First-principles data

formula  symmetry  case  theory  remark  net spin moment [μB per atom]
orthorhombic CoIr2Mo  Ama2, No. 40  +1% uniaxial strain along [100]  GGA-PBEsol  -  0.03
orthorhombic Ca3CrN3  Cmcm, No. 63  -  GGA-PBEsol  -  0.11
cubic Co5Ti  F-43m, No. 216  -  r²SCAN  doubtful  1.25
orthorhombic Al3CoTi2  Cmmm, No. 65  -  GGA-PBEsol  -  0.16
tetragonal FeGaO4  I41md, No. 109  +1.6% biaxial strain in the (001) plane  r²SCAN  -  0.00
hexagonal FeTe  P63/mmc, No. 194  -  r²SCAN+SOC  -  1.40
tetragonal MgNi3  I4/mmm, No. 139  -  PBEsol+SOC  -  0.26
NiCo5Ge3  P63/mcm  -  LDA (VWN)  doubtful: the smearing may have much effect on the result  0.09